cubic CuSn4S8 [No. 216] / DFT (r2SCAN) / mean Bader basin volume (Cu) 14.7 Å³ / mean Bader basin volume (Sn) 15.3 Å³ / mean Bader basin volume (S) 26.7 Å³
Ba5Au2Zn5 [C2/m] / DFT (r2SCAN) / plasma frequency 2.79 eV / rms Fermi velocity 3.78 ×10⁵ m/s / resistivity times mean free path 26.0 ×10⁻¹⁶ Ω m² / lowest plasma frequency 2.40 eV / highest plasma frequency 3.28 eV / resistivity times mean free path along best axis 19.7 ×10⁻¹⁶ Ω m²
BaRhPuO6 [P-31c] / DFT (r2SCAN) / energy above hull 99 meV/atom / cohesive energy 5.32 eV/atom / density 6.74 g/cm³ / formation energy with spin-orbit coupling -2.304 eV/atom
tetragonal La4TaN5 [No. 79] / DFT (r2SCAN) / unscreened plasma energy of free electrons 3.32 eV / least unscreened plasma energy over polarisations 2.98 eV / lowest plasmon 1.58 eV / width of clear window above plasmon 0.00 eV / sunlight absorbed by an opaque piece 66 % / daylight through a 10 nm film 76 %
Cs2CeAg2S4 [C2/m] / r²SCAN+rVV10 shifted to the HSE06 gap / calculated onset above band gap 0.29 eV / onset of direct absorption at 10 per μm 2.29 eV / direct absorption at 589 nm 5.2 per μm / efficiency of an ideal solar cell 0.5 μm thick by direct absorption 19.8 %
tetragonal YMg2Si2 [No. 139] / DFT (r2SCAN) / mean Bader basin volume (Y) 17.8 Å³ / mean Bader basin volume (Mg) 6.5 Å³ / mean Bader basin volume (Si) 34.9 Å³
Ca3Rh2Pd2As4 [P-3m1] / DFT (r2SCAN) / mean Bader charge (Ca) 1.45 e / mean Bader charge (Rh) -0.27 e / mean Bader charge (Pd) -0.69 e / mean Bader charge (As) -0.60 e
tetragonal TaAu3Zn2 [No. 123] / DFT (r2SCAN) / resistivity times mean free path along worst axis 17.8 ×10⁻¹⁶ Ω m²
cubic Gd2TcGa6 [No. 225] / DFT (r2SCAN) / mean Bader charge (Gd) 1.51 e / mean Bader charge (Tc) -0.41 e / mean Bader charge (Ga) -0.43 e
orthorhombic In2Sn4Bi [No. 65] / DFT (r2SCAN) / states at the Fermi level per eV per atom of its element (In 5s) 0.12 / states at the Fermi level per eV per atom of its element (In 5p) 0.34 / states at the Fermi level per eV per atom of its element (Sn 5s) 0.085 / states at the Fermi level per eV per atom of its element (Sn 5p) 0.42 / states at the Fermi level per eV per atom of its element (Bi 6s) 0.031 / states at the Fermi level per eV per atom of its element (Bi 6p) 0.61
tetragonal TaFe2Pd [No. 123] / DFT (r2SCAN) / states at Fermi level with spin-orbit coupling 0.47 per eV per atom
PbYAgS3 [C2/m] / DFT (r2SCAN) / volume 23.2 Å³ per atom